Sn3SiSe6O2 in C222; PBEsol (remark: doubtful: the cell and its end members may not have kept one structure); mixing enthalpy with respect to C222 Sn3SiO8 and C222 Sn3SiSe8: 71.22 meV atom⁻¹